Relaxed structures from a DFT study of these cases:
- C on O's site with added H near the interface of amorphous Al2O3 on amorphous InGa3Zn2O8
- C on O's site near the interface of amorphous Al2O3 on amorphous InGa3Zn2O8

They can include metastable forms and reference structures, such as a clean host or a free molecule. Learned potentials proposed many of the starting structures, and made any amorphous part.

A periodic cell (Al52CGa30HIn10O157Zn20, charge -1), relaxed in r2SCAN:
271
Lattice="11 0 0 0 11 0 0 0 25.3497" pbc="T T T"
Ga 8.361 3.899 0.223
O 7.877 9.375 0.226
O 0.291 9.908 0.281
In 2.508 3.904 0.426
Zn 7.598 0.339 0.694
Zn 3.604 0.687 0.687
O 5.627 7.191 0.747
Ga 9.596 9.086 0.926
Ga 5.541 5.229 0.952
Ga 3.422 7.339 1.006
O 3.684 5.47 1.14
O 8.945 5.465 1.131
O 5.783 3.188 1.198
In 10.974 6.19 1.23
O 1.507 7.727 1.191
O 8.978 2.817 1.603
O 2.985 2.3 1.673
Zn 10.925 2.87 1.705
O 3.295 10.104 1.719
O 0.362 0.988 1.773
Zn 1.445 9.719 1.906
O 6.292 0.351 2.135
O 9.01 10.559 2.117
O 0.779 4.481 2.308
O 9.877 7.79 2.323
Ga 6.038 2.082 2.605
O 6.02 5.496 2.781
Zn 8.308 6.377 2.763
O 3.932 7.819 2.764
O 7.283 7.989 3.072
Ga 10.295 0.372 3.183
Zn 8.698 3.628 3.294
Ga 5.636 7.288 3.271
Ga 3.854 9.863 3.444
In 7.315 10.012 3.42
Ga 2.823 2.019 3.458
O 0.395 9.831 3.609
O 7.277 2.41 3.937
O 4.655 2.524 3.852
Zn 4.802 4.56 3.904
O 1 6.753 3.866
Ga 1.288 4.845 4.049
Ga 10.731 8.07 3.95
O 2.852 0.345 4.113
O 9.993 1.877 4.268
O 8.727 5.214 4.291
O 5.457 9.78 4.319
Zn 2.845 7.158 4.359
O 1.743 2.975 4.546
O 3.13 5.221 4.642
O 8.694 10.675 4.886
O 3.035 8.934 5.048
O 5.205 7.224 5.114
Ga 8.302 1.504 5.237
Zn 1.648 10.316 5.157
Ga 5.508 2.419 5.557
O 5.922 4.242 5.598
O 10.015 7.967 5.609
Zn 10.706 2.953 5.815
O 0.524 4.745 5.783
Ga 4.791 8.889 5.942
O 6.674 1.139 6.156
In 7.811 5 6.202
Zn 4.808 5.87 6.365
O 8.772 2.869 6.499
In 2.438 3.9 6.511
Zn 10.756 6.335 6.607
In 9.04 9.492 6.633
O 4.035 2.479 6.678
O 0.531 10.284 6.67
O 4.645 10.473 6.93
O 7.003 9.062 7.053
O 0.95 2.524 7.375
O 9.183 5.762 7.479
O 1.286 7.103 7.527
Ga 6.413 10.793 7.546
O 6.312 6.001 7.606
Zn 1.398 0.636 7.741
O 3.613 5.162 7.684
O 4.225 8.071 7.755
Ga 0.816 8.799 7.82
O 8.534 0.154 8.03
Ga 4.399 1.961 8.397
In 8.001 2.272 8.472
O 10.05 8.963 8.503
Ga 3.871 9.817 8.55
O 3.143 0.697 8.699
O 6.088 1.286 8.722
Zn 2.892 6.749 8.687
In 6.177 7.808 8.741
Ga 5.45 4.853 8.928
O 2.041 9.503 8.947
Ga 0.344 2.809 9.139
O 7.132 4.056 9.125
Zn 8.794 5.177 9.268
O 0.134 0.854 9.421
O 5.613 9.816 9.434
O 9.622 3.259 9.487
O 4.448 3.365 9.574
O 1.593 4.06 9.723
Ga 9.536 10.896 9.67
O 4.883 6.342 9.917
O 7.779 7.291 9.959
Ga 9.485 7.94 9.952
Zn 2.035 0.044 10.297
O 10.14 6.296 10.318
O 8.217 1.024 10.516
Zn 6.271 0.331 10.554
O 2.262 6.931 10.683
Ga 3.07 3.348 10.809
H 1.282 2.031 10.939
O 9.744 9.508 11
In 0.804 5.447 11.153
O 3.172 9.718 11.278
C 2.231 1.721 11.393
In 9.112 2.597 11.646
Zn 7.725 6.304 11.731
Ga 4.315 6.441 11.697
O 10.861 3.668 11.94
Ga 2.219 8.355 11.94
O 3.546 4.718 12.001
O 5.291 1.061 12.05
O 8.133 4.471 12.144
Zn 3.568 0.243 12.405
O 5.987 6.975 12.366
Ga 9.82 9.09 12.84
O 10.272 1.141 12.896
Ga 1.109 1.434 12.944
O 8.455 7.832 12.953
O 0.604 8.298 12.959
O 3.44 7.472 13.052
O 0.732 5.611 13.309
Ga 6.14 1.881 13.416
Ga 6.691 8.259 13.521
O 7.988 2.139 13.621
O 1.961 10.906 13.575
O 5.944 3.688 13.72
Al 0.033 4.049 13.651
Zn 4.073 4.195 13.74
Al 7.794 4.088 13.836
O 6.571 10.052 13.787
O 1.206 2.834 14.123
Al 0.747 7.046 14.262
O 9.716 10.018 14.426
Ga 9.431 0.957 14.603
O 9.541 4.054 14.603
O 7.489 5.604 14.801
Al 3.748 7.505 14.855
O 5.503 1.365 15.131
O 4.204 5.716 15.052
O 5.787 7.618 15.107
O 3.412 9.28 15.174
Al 2.055 10.439 15.233
O 2.091 6.816 15.335
O 10.347 7.271 15.28
Al 6.472 10.854 15.321
O 3.284 3.442 15.495
Al 5.879 5.795 15.645
Al 8.796 6.48 15.71
O 8.072 0.381 15.913
Al 1.445 2.523 15.876
Al 2.558 5.137 15.907
Al 9.98 8.98 15.898
O 10.531 1.904 15.952
O 2.3 0.971 16.059
O 8.315 8.205 16.107
O 0.687 9.641 16.084
Al 4.796 2.717 16.16
O 0.866 4.29 16.187
Al 9.87 3.59 16.407
O 5.836 4.136 16.507
O 5.783 9.812 16.541
Al 6.636 8.217 16.744
Al 4.125 9.353 16.805
O 9.039 5.197 16.94
O 8.144 2.885 16.956
O 4.151 7.646 17.085
O 6.739 6.379 17.193
Al 7.368 4.431 17.373
Al 8.049 1.224 17.48
O 4.376 1.958 17.663
O 2.719 5.31 17.652
O 2.934 10.209 17.656
O 1.615 2.534 17.836
Al 1.177 9.614 17.821
Al 2.75 1.037 17.933
O 10.364 3.469 18.245
Al 1.245 4.356 18.236
Al 2.959 6.978 18.185
O 10.286 9.109 18.186
O 6.617 0.631 18.336
O 1.497 7.954 18.269
O 9.431 0.817 18.51
O 6.944 8.555 18.473
O 0.963 0.208 18.622
Al 10.994 1.813 18.57
O 0.195 5.748 18.594
Al 7.336 6.849 18.942
Al 9.55 5.062 18.977
Al 10.833 7.443 18.986
O 7.591 4.783 19.098
O 9.074 6.868 19.127
Al 5.215 1.569 19.209
Al 6.469 10.08 19.385
Al 9.541 10.253 19.377
O 3.487 0.941 19.679
O 4.816 9.362 19.659
O 3.546 6.823 19.821
O 6.041 2.922 20.131
O 1.945 4.267 20.05
O 6.046 6.455 20.099
O 8.04 10.083 20.25
O 0.537 1.896 20.29
Al 1.063 0.155 20.505
Al 6.228 4.711 20.522
O 5.801 0.473 20.629
O 2.187 9.748 20.604
O 9.871 4.706 20.701
O 0.275 7.496 20.706
Al 4.99 7.839 20.656
Al 3.866 10.478 20.688
Al 3.011 5.489 20.815
O 10.514 10.337 20.813
Al 1.394 3.054 21.229
O 4.45 4.609 21.387
Al 6.649 1.829 21.479
Al 1.821 8.15 21.548
Al 0.14 5.823 21.558
O 6.33 8.581 21.647
O 1.899 6.253 21.95
O 3.681 8.228 21.907
Al 7.691 9.571 21.911
O 8.329 2.35 21.967
O 7.264 4.888 22.035
Al 8.944 4.213 22.149
O 2.77 2.453 22.244
O 1.1 0.395 22.304
O 0.52 3.993 22.406
O 4.005 10.94 22.494
Al 10.713 10.18 22.619
Al 4.207 3.403 22.66
O 9.181 9.059 22.74
O 5.704 2.474 22.843
O 9.872 6.031 22.795
O 7.192 0.104 22.866
Al 2.573 0.837 23.056
O 0.905 8.829 23.051
Al 6.649 5.776 23.448
Al 8.528 1.372 23.46
O 5.074 6.396 23.452
Al 4.296 7.923 23.499
Al 5.463 10.809 23.538
Al 9.324 7.474 23.561
O 10.023 0.486 23.894
O 9.321 3.754 23.935
Al 0.086 3.978 24.073
O 7.654 7.115 24.053
O 5.461 9.153 24.172
O 4.096 3.499 24.421
O 2.965 8.03 24.649
O 2.159 0.579 24.713
Al 5.754 2.609 24.764
O 6.692 4.58 24.822
Al 1.138 8.399 24.791
O 5.163 0.884 24.897
O 7.582 1.932 24.861
O 0.971 5.181 24.99
O 10.343 7.713 24.996
O 0.554 2.611 25.096
Al 6.659 8.201 25.085
Al 0.449 0.766 25.247

A periodic cell (Al52CGa30HIn10O157Zn20, charge -1), relaxed in r2SCAN:
271
Lattice="11 0 0 0 11 0 0 0 25.3497" pbc="T T T"
Ga 8.364 3.903 0.226
O 7.879 9.379 0.227
O 0.294 9.912 0.282
In 2.511 3.908 0.428
Zn 7.598 0.343 0.697
Zn 3.607 0.69 0.689
O 5.629 7.194 0.749
Ga 9.598 9.09 0.927
Ga 5.544 5.233 0.956
Ga 3.424 7.342 1.011
O 3.686 5.474 1.143
O 8.947 5.469 1.134
O 5.785 3.193 1.201
In 10.976 6.194 1.232
O 1.509 7.731 1.194
O 8.981 2.822 1.606
O 2.987 2.303 1.676
Zn 10.928 2.874 1.707
O 3.296 10.108 1.722
O 0.363 0.992 1.775
Zn 1.446 9.723 1.908
O 6.293 0.358 2.139
O 9.011 10.564 2.118
O 0.78 4.485 2.311
O 9.878 7.795 2.324
Ga 6.038 2.09 2.61
O 6.02 5.501 2.786
Zn 8.309 6.383 2.765
O 3.932 7.822 2.769
O 7.283 7.994 3.074
Ga 10.295 0.378 3.185
Zn 8.701 3.635 3.296
Ga 5.636 7.293 3.278
Ga 3.854 9.868 3.447
In 7.315 10.017 3.422
Ga 2.824 2.025 3.461
O 0.395 9.835 3.611
O 7.277 2.42 3.94
O 4.655 2.531 3.856
Zn 4.801 4.568 3.909
O 0.998 6.757 3.87
Ga 10.729 8.076 3.952
O 2.852 0.35 4.115
Ga 1.287 4.85 4.053
O 9.993 1.882 4.269
O 8.727 5.221 4.294
O 5.457 9.783 4.32
Zn 2.842 7.164 4.364
O 1.744 2.981 4.549
O 3.128 5.228 4.647
O 8.693 10.682 4.887
O 5.207 7.229 5.12
O 3.035 8.939 5.05
Ga 8.301 1.511 5.239
Zn 1.647 10.322 5.159
Ga 5.506 2.427 5.563
O 5.92 4.251 5.604
O 10.007 7.972 5.607
Zn 10.707 2.954 5.817
O 0.521 4.748 5.786
Ga 4.792 8.895 5.946
O 6.673 1.146 6.158
In 7.809 5.005 6.204
Zn 4.804 5.879 6.374
O 8.771 2.875 6.502
In 2.436 3.907 6.516
Zn 10.749 6.34 6.602
In 9.036 9.5 6.635
O 4.035 2.489 6.683
O 0.523 10.291 6.667
O 4.641 10.48 6.93
O 6.997 9.07 7.051
O 0.95 2.526 7.376
O 9.178 5.771 7.483
O 1.28 7.109 7.518
Ga 6.408 10.801 7.549
O 6.308 6.008 7.617
Zn 1.399 0.636 7.745
O 3.607 5.172 7.692
O 4.22 8.077 7.762
Ga 0.812 8.803 7.815
O 8.533 0.159 8.033
Ga 4.399 1.971 8.403
In 8.001 2.277 8.475
O 10.047 8.966 8.504
Ga 3.867 9.826 8.551
O 3.144 0.707 8.704
O 6.088 1.296 8.724
Zn 2.878 6.755 8.695
In 6.172 7.82 8.744
Ga 5.447 4.864 8.937
O 2.035 9.519 8.936
Ga 0.344 2.812 9.139
O 7.13 4.061 9.13
Zn 8.788 5.175 9.267
O 0.135 0.859 9.426
O 5.611 9.829 9.432
O 9.622 3.262 9.489
O 4.447 3.376 9.579
O 1.588 4.064 9.726
Ga 9.538 10.9 9.672
O 4.879 6.353 9.932
O 7.767 7.326 9.972
Ga 9.479 7.951 9.955
Zn 2.035 0.047 10.3
O 10.1 6.294 10.343
O 8.219 1.026 10.518
Zn 6.272 0.337 10.555
O 2.201 6.942 10.654
Ga 3.068 3.36 10.815
H 1.291 2.023 10.926
O 9.758 9.515 11.004
In 0.782 5.449 11.151
O 3.169 9.715 11.271
C 2.237 1.728 11.396
In 9.115 2.594 11.652
Zn 7.773 6.309 11.733
Ga 4.373 6.428 11.724
O 10.865 3.663 11.944
Ga 2.224 8.339 11.92
O 3.561 4.725 12.007
O 5.297 1.058 12.055
O 8.141 4.468 12.15
Zn 3.57 0.241 12.398
O 6.03 6.959 12.389
Ga 9.842 9.101 12.846
O 10.279 1.139 12.901
Ga 1.116 1.442 12.945
O 3.462 7.47 13.032
O 8.484 7.834 12.963
O 0.62 8.306 12.967
O 0.722 5.618 13.308
Ga 6.147 1.879 13.419
Ga 6.722 8.258 13.535
O 7.994 2.137 13.626
O 1.97 10.915 13.575
O 5.95 3.686 13.724
Al 0.036 4.052 13.655
Zn 4.076 4.187 13.745
Al 7.799 4.088 13.842
O 6.588 10.05 13.792
O 1.212 2.841 14.126
Al 0.748 7.05 14.265
O 9.727 10.021 14.437
Ga 9.44 0.957 14.609
O 9.546 4.052 14.609
O 7.497 5.605 14.807
Al 3.758 7.506 14.839
O 4.213 5.718 15.049
O 5.511 1.364 15.135
O 5.794 7.62 15.109
O 3.421 9.279 15.169
Al 2.064 10.442 15.23
O 2.103 6.817 15.323
O 10.357 7.273 15.296
Al 6.482 10.855 15.325
O 3.293 3.444 15.498
Al 5.886 5.796 15.647
Al 8.804 6.482 15.716
O 8.081 0.383 15.92
Al 1.453 2.526 15.878
Al 2.567 5.141 15.908
Al 9.989 8.982 15.914
O 10.54 1.906 15.958
O 2.309 0.974 16.06
O 8.318 8.207 16.108
O 0.7 9.642 16.084
Al 4.805 2.718 16.162
O 0.875 4.295 16.19
Al 9.875 3.591 16.411
O 5.843 4.138 16.51
O 5.791 9.813 16.543
Al 6.64 8.218 16.748
Al 4.133 9.353 16.8
O 9.046 5.198 16.946
O 8.15 2.887 16.961
O 4.163 7.649 17.092
O 6.745 6.38 17.197
Al 7.374 4.434 17.377
Al 8.055 1.226 17.485
O 4.383 1.96 17.666
O 2.727 5.315 17.652
O 2.945 10.211 17.654
O 1.623 2.536 17.837
Al 1.19 9.617 17.819
Al 2.758 1.039 17.933
O 10.372 3.471 18.248
Al 1.253 4.359 18.236
Al 2.968 6.982 18.189
O 10.288 9.111 18.176
O 6.623 0.633 18.34
O 1.504 7.957 18.27
O 9.439 0.819 18.512
O 6.95 8.556 18.476
O 0.971 0.209 18.621
Al 0.002 1.814 18.57
O 0.202 5.75 18.595
Al 7.342 6.851 18.945
Al 9.557 5.065 18.978
Al 10.841 7.444 18.985
O 7.597 4.786 19.102
O 9.081 6.871 19.128
Al 5.221 1.571 19.212
Al 6.474 10.082 19.388
Al 9.547 10.253 19.376
O 3.493 0.943 19.68
O 4.823 9.364 19.664
O 3.551 6.826 19.826
O 6.046 2.924 20.134
O 1.95 4.269 20.052
O 6.051 6.458 20.103
O 0.543 1.897 20.289
O 8.046 10.086 20.252
Al 1.069 0.157 20.504
Al 6.233 4.714 20.525
O 5.807 0.476 20.632
O 2.194 9.75 20.606
O 9.876 4.709 20.702
O 0.282 7.499 20.706
Al 4.996 7.842 20.66
Al 3.873 10.481 20.69
Al 3.016 5.492 20.818
O 10.522 10.335 20.811
Al 1.398 3.057 21.23
O 4.454 4.612 21.389
Al 6.654 1.832 21.483
Al 1.827 8.153 21.55
Al 0.144 5.827 21.558
O 6.337 8.584 21.65
O 3.686 8.231 21.911
Al 7.696 9.575 21.913
O 8.334 2.353 21.97
O 7.269 4.891 22.038
O 1.903 6.255 21.952
O 2.773 2.456 22.246
Al 8.949 4.217 22.151
O 1.104 0.397 22.304
O 0.523 3.995 22.407
O 4.01 10.944 22.497
Al 10.717 10.182 22.618
Al 4.211 3.405 22.662
O 9.186 9.062 22.742
O 5.708 2.477 22.846
O 9.876 6.035 22.795
O 7.196 0.107 22.869
Al 2.576 0.84 23.057
O 0.909 8.831 23.052
Al 8.532 1.375 23.463
Al 6.653 5.779 23.451
O 5.078 6.399 23.454
Al 4.299 7.926 23.503
Al 5.467 10.812 23.541
Al 9.328 7.477 23.562
O 10.027 0.49 23.895
O 9.325 3.759 23.938
Al 0.09 3.981 24.075
O 7.658 7.118 24.055
O 5.464 9.156 24.175
O 4.099 3.502 24.423
O 2.162 0.582 24.715
O 2.968 8.032 24.652
Al 5.757 2.613 24.766
O 6.695 4.584 24.824
Al 1.141 8.402 24.793
O 5.168 0.887 24.9
O 7.585 1.936 24.864
O 0.974 5.184 24.993
O 10.346 7.717 24.998
O 0.557 2.615 25.099
Al 6.662 8.205 25.087
Al 0.452 0.769 25.248

A periodic cell (Al52CGa30HIn10O157Zn20, net moment 1 μB), relaxed in r2SCAN:
271
Lattice="11 0 0 0 11 0 0 0 25.3497" pbc="T T T"
Ga 8.342 3.911 0.202
O 7.841 9.371 0.219
O 0.261 9.898 0.269
In 2.487 3.906 0.41
Zn 7.54 0.32 0.701
Zn 3.561 0.704 0.674
O 5.591 7.195 0.728
Ga 5.521 5.233 0.934
Ga 9.563 9.092 0.921
Ga 3.413 7.341 0.984
O 3.662 5.469 1.141
O 8.917 5.473 1.147
O 5.747 3.194 1.181
In 10.958 6.189 1.249
O 1.492 7.725 1.188
O 8.969 2.839 1.581
O 0.34 0.98 1.74
O 2.95 2.312 1.679
Zn 10.918 2.864 1.692
O 3.27 10.132 1.727
Zn 1.424 9.716 1.888
O 8.973 10.559 2.123
O 6.264 0.366 2.181
O 0.745 4.473 2.342
O 9.862 7.813 2.338
Ga 6.043 2.117 2.597
Zn 8.29 6.454 2.746
O 3.916 7.843 2.749
O 6.008 5.519 2.768
O 7.237 8.036 3.077
Ga 10.284 0.375 3.154
Zn 8.681 3.767 3.209
Ga 5.608 7.301 3.273
Ga 3.844 9.899 3.441
Ga 2.819 2.039 3.465
In 7.284 10.042 3.479
O 0.39 9.851 3.613
O 4.653 2.568 3.848
O 7.309 2.511 3.881
Zn 4.773 4.599 3.874
O 0.955 6.741 3.877
Ga 10.72 8.092 3.968
O 2.862 0.373 4.139
Ga 1.266 4.838 4.083
O 10.063 1.881 4.254
O 8.743 5.302 4.278
Zn 2.808 7.154 4.291
O 5.41 9.812 4.402
O 1.758 2.975 4.6
O 3.116 5.232 4.643
O 8.7 10.721 4.896
O 2.947 8.931 5.018
Ga 8.358 1.587 5.137
O 5.152 7.257 5.116
Zn 1.611 10.37 5.155
Ga 5.511 2.506 5.537
O 5.949 4.303 5.587
O 10.105 8.064 5.672
O 0.563 4.755 5.849
Zn 10.768 2.931 5.856
O 6.685 1.18 6.002
Ga 4.598 8.875 5.953
In 7.87 5.046 6.197
O 8.796 2.93 6.428
Zn 4.855 5.879 6.359
In 2.474 3.891 6.539
Zn 10.843 6.402 6.64
O 4.094 2.463 6.733
In 9.236 9.661 6.695
O 0.701 10.319 6.796
O 4.561 10.483 6.985
O 7.196 9.255 7.244
Ga 6.345 10.866 7.255
O 1.009 2.511 7.463
O 9.247 5.822 7.468
O 6.371 6.083 7.591
O 1.376 7.128 7.626
O 3.695 5.135 7.695
O 4.263 8.111 7.765
Zn 1.552 0.661 7.889
Ga 0.96 8.831 7.949
O 9.062 0.369 7.987
Ga 4.534 1.982 8.447
In 8.149 2.266 8.406
O 6.221 1.201 8.6
O 10.184 9.011 8.585
Zn 3.011 6.735 8.709
In 6.257 7.872 8.746
Ga 3.94 9.83 8.688
O 3.263 0.784 8.948
Ga 5.541 4.889 8.897
O 7.218 4.053 8.999
O 2.135 9.58 9.124
Zn 8.903 5.188 9.234
Ga 0.446 2.813 9.258
O 9.711 3.284 9.47
O 4.602 3.377 9.627
O 0.413 0.918 9.726
O 5.539 9.708 9.689
Ga 9.765 10.933 9.706
O 1.709 4.047 9.789
O 4.897 6.36 9.879
O 7.866 7.299 9.944
Ga 9.575 7.951 9.985
O 10.245 6.3 10.321
Zn 6.495 0.291 10.408
O 8.344 1.024 10.434
Zn 2.209 0.181 10.563
Ga 3.172 3.394 10.803
O 2.359 7.025 10.78
O 9.82 9.52 11.041
In 0.903 5.476 11.21
O 3.222 9.834 11.53
In 9.129 2.632 11.597
Zn 7.723 6.305 11.667
Ga 4.255 6.506 11.654
C 2.624 1.815 11.782
O 5.541 0.957 11.947
O 10.941 3.622 11.891
O 3.505 4.791 11.994
O 8.157 4.487 12.099
Ga 2.195 8.441 12.098
O 5.97 6.955 12.306
H 3.366 1.563 12.545
Zn 4.716 10.271 12.545
O 10.161 1.124 12.799
Ga 1.008 1.265 12.836
O 8.437 7.848 12.942
Ga 9.848 9.092 12.866
O 0.536 8.148 12.951
O 3.495 7.548 13.103
Ga 6.143 1.941 13.329
O 0.787 5.519 13.349
O 1.457 10.638 13.492
O 7.972 2.169 13.608
O 5.927 3.728 13.619
Al 0.06 3.959 13.632
Ga 6.697 8.1 13.557
Zn 4.053 4.214 13.71
O 6.231 9.922 13.726
Al 7.805 4.098 13.792
O 1.182 2.669 14.034
Al 0.677 6.957 14.297
O 9.623 10 14.444
O 9.537 4.037 14.549
Ga 9.379 0.947 14.552
O 7.457 5.6 14.761
Al 3.699 7.486 14.92
O 5.425 1.355 15.009
O 4.161 5.687 15.056
O 5.753 7.57 15.11
O 3.343 9.309 15.119
Al 1.903 10.389 15.122
O 2.042 6.785 15.343
O 10.284 7.231 15.301
Al 6.351 10.843 15.271
O 3.239 3.401 15.433
Al 5.844 5.74 15.63
Al 8.735 6.454 15.727
O 7.953 0.358 15.825
Al 1.409 2.445 15.804
O 10.475 1.859 15.888
Al 2.499 5.082 15.867
Al 9.923 8.951 15.926
O 2.257 0.892 15.975
Al 4.738 2.675 16.107
O 0.818 4.22 16.066
O 8.24 8.186 16.079
O 0.626 9.581 16.084
Al 9.842 3.554 16.358
O 5.811 4.074 16.454
O 5.715 9.785 16.497
Al 6.572 8.188 16.737
Al 4.044 9.37 16.759
O 8.115 2.831 16.92
O 8.987 5.142 16.911
O 4.052 7.643 16.993
O 6.689 6.336 17.173
Al 7.991 1.167 17.425
Al 7.331 4.359 17.359
O 4.338 1.898 17.604
O 2.657 5.262 17.609
O 2.883 10.179 17.674
O 1.574 2.484 17.767
Al 1.135 9.581 17.804
Al 2.705 0.995 17.897
Al 2.897 6.941 18.137
O 10.218 9.068 18.147
O 10.341 3.431 18.202
Al 1.21 4.302 18.237
O 1.442 7.918 18.249
O 6.568 0.587 18.302
O 9.382 0.769 18.449
Al 10.947 1.769 18.537
O 6.883 8.515 18.454
O 0.904 0.173 18.597
O 0.154 5.703 18.558
Al 7.29 6.806 18.922
Al 9.509 5.019 18.954
Al 10.786 7.401 18.958
O 7.551 4.735 19.076
O 9.029 6.824 19.081
Al 5.172 1.535 19.177
Al 6.42 10.046 19.377
Al 9.496 10.22 19.35
O 3.444 0.924 19.646
O 4.765 9.333 19.632
O 3.516 6.782 19.761
O 1.916 4.223 20.019
O 5.995 2.886 20.107
O 6.006 6.417 20.078
O 7.998 10.054 20.224
O 0.498 1.876 20.253
Al 1.018 0.132 20.482
Al 6.182 4.675 20.51
O 5.755 0.441 20.6
Al 4.947 7.808 20.622
O 2.143 9.727 20.585
O 9.83 4.679 20.681
O 0.222 7.471 20.678
Al 3.824 10.458 20.661
Al 2.976 5.463 20.778
O 10.469 10.315 20.788
Al 1.353 3.026 21.213
O 4.41 4.585 21.367
Al 6.608 1.792 21.462
Al 0.095 5.803 21.539
Al 1.773 8.128 21.524
O 6.292 8.555 21.606
O 1.858 6.229 21.904
O 3.638 8.188 21.873
Al 7.649 9.545 21.891
O 8.288 2.328 21.955
O 7.225 4.865 22.017
Al 8.901 4.181 22.131
O 2.731 2.431 22.226
O 1.056 0.379 22.28
O 0.489 3.979 22.387
O 3.965 10.918 22.473
Al 4.169 3.38 22.643
Al 10.669 10.162 22.598
O 9.14 9.044 22.726
O 7.147 0.088 22.837
O 5.663 2.445 22.826
O 9.841 6.02 22.782
Al 2.532 0.814 23.033
O 0.861 8.806 23.032
Al 6.618 5.769 23.426
O 5.041 6.38 23.439
Al 8.486 1.347 23.45
Al 4.261 7.907 23.469
Al 5.42 10.801 23.523
Al 9.297 7.462 23.554
O 9.988 0.47 23.877
O 9.292 3.747 23.919
O 7.622 7.107 24.036
Al 0.058 3.974 24.058
O 5.429 9.139 24.139
O 4.066 3.485 24.406
O 2.933 8.023 24.628
O 2.128 0.564 24.694
Al 5.726 2.595 24.75
O 6.672 4.58 24.808
Al 1.103 8.387 24.778
O 5.135 0.867 24.896
O 7.546 1.911 24.855
O 0.935 5.173 24.997
O 10.309 7.702 24.999
O 0.533 2.606 25.075
Al 6.627 8.199 25.062
Al 0.416 0.759 25.221
